Calculated properties

We ran GW (G₀W₀@r²SCAN) on AlZnLa3S7 (P63) and found that its theoretical band gap Eg is 3.7 eV.

We ran HSE06 hybrid DFT on IrAg2SrCl8 (P2/m) and found that its theoretical band gap Eg is 0.3 eV.

When zircon-type praseodymium chromate(V) is calculated with HSE06 hybrid DFT (remark: 4f levels left out), the theoretical band gap Eg is 2.2 eV.

We ran HSE06 hybrid DFT on NiCu2Rb3Cl9 (P-3m1) and found that its theoretical band gap Eg is 1.1 eV.

We ran HSE06 hybrid DFT on IrMgAsO6 (P-31c) and found that its theoretical band gap Eg is 0.8 eV.

When Li2NbO3 (P-1) is calculated with HSE06 hybrid DFT, the theoretical band gap Eg is 0.8 eV.

When BiLa3O3 (C2/m) is calculated with GW (G₀W₀@r²SCAN), the theoretical band gap Eg is 1.3 eV.

When La6AsO12 (R-3) is calculated with HSE06 hybrid DFT, the theoretical band gap Eg is 0.4 eV.

We ran HSE06 hybrid DFT on RuCaBa2O6 (Fm-3m) and found that its theoretical band gap Eg is 1.0 eV.

We ran HSE06 hybrid DFT on a random alloy of SrRuSbO6 (P-31m) and found that its theoretical band gap Eg is 2.4 eV.

When MnCo2O6 (C2/m) is calculated with HSE06 hybrid DFT, the theoretical band gap Eg is 2.3 eV.

When Rb3Ag2NiF9 (P-3m1) is calculated with HSE06 hybrid DFT, the theoretical band gap Eg is 0.3 eV.

When SnHgAg2SeS3 (Cm) is calculated with GW (G₀W₀@HSE06), the theoretical band gap Eg is 1.2 eV.

When Cs6AlS4 (P63mc) is calculated with HSE06 hybrid DFT, the theoretical band gap Eg is 1.0 eV.

We ran GW (G₀W₀@HSE06) on InMg2CuSe4 (Cm) and found that its theoretical band gap Eg is 1.5 eV.

When SnHgCu2Te3S (Cm) is calculated with GW (G₀W₀@HSE06), the theoretical band gap Eg is 0.5 eV.